CsYCdSe3 (Cmcm) by r2SCAN+rVV10 → DOS effective mass m_d* of the conduction band 0.92 mₑ, effective density of states for electrons at T = 300 K 2.2e+19 cm⁻³, CB1–CB2 separation 0.11 eV, m_h* 0.81 mₑ, hole density-of-states effective mass 1.2 mₑ, VB effective density of states at 300 K 3.2e+19 cm⁻³
Ba5In2P6 (Pbam) by r2SCAN+rVV10 → DOS effective mass m_d* of the conduction band 0.98 mₑ, effective density of states for electrons at T = 300 K 2.4e+19 cm⁻³, CB1–CB2 separation 0.00 eV, m_h* 0.86 mₑ, hole density-of-states effective mass 2.3 mₑ, VB effective density of states at 300 K 8.8e+19 cm⁻³
Cu2Mn3Sn(PO4)6 (P1) by r2SCAN+U → DOS effective mass m_d* of the conduction band 4.3 mₑ, effective density of states for electrons at T = 300 K 2.3e+20 cm⁻³, E(next same-spin CB) − E(lowest CB) 0.16 eV, separation between the spin-up and spin-down conduction band minima 0.22 eV, m_h* 3.4 mₑ, hole density-of-states effective mass 2.3 mₑ
sodium tetrafluoroaurate (I4/mcm) by DFT-r2SCAN → DOS effective mass m_d* of the conduction band 8.5 mₑ, effective density of states for electrons at T = 300 K 6.3e+20 cm⁻³, CB1–CB2 separation 0.00 eV, m_h* 2.9 mₑ, hole density-of-states effective mass 4.8 mₑ, VB effective density of states at 300 K 2.6e+20 cm⁻³
CsK2OCl (P4/mmm) by r2SCAN+rVV10 → DOS effective mass m_d* of the conduction band 0.44 mₑ, effective density of states for electrons at T = 300 K 7.3e+18 cm⁻³, CB1–CB2 separation 1.12 eV, m_h* 0.99 mₑ, hole density-of-states effective mass 3.3 mₑ, VB effective density of states at 300 K 1.5e+20 cm⁻³
C7H18N2O6 (P21) by r2SCAN+rVV10 → DOS effective mass m_d* of the conduction band 17 mₑ, effective density of states for electrons at T = 300 K 1.8e+21 cm⁻³, CB1–CB2 separation 0.00 eV, hole density-of-states effective mass 19 mₑ, VB effective density of states at 300 K 2.1e+21 cm⁻³, splitting of the top two valence bands 0.00 eV
C26H26N2O3S (P1) by r2SCAN+rVV10 → DOS effective mass m_d* of the conduction band 10 mₑ, effective density of states for electrons at T = 300 K 8e+20 cm⁻³, CB1–CB2 separation 0.78 eV, m_h* 18 mₑ, hole density-of-states effective mass 12 mₑ, VB effective density of states at 300 K 1.1e+21 cm⁻³
FeIn2Se4 (I-4) by r2SCAN+rVV10 → DOS effective mass m_d* of the conduction band 2.8 mₑ, effective density of states for electrons at T = 300 K 1.2e+20 cm⁻³, E(next same-spin CB) − E(lowest CB) 0.42 eV, m_h* 5.0 mₑ, hole density-of-states effective mass 5.8 mₑ, VB effective density of states at 300 K 3.5e+20 cm⁻³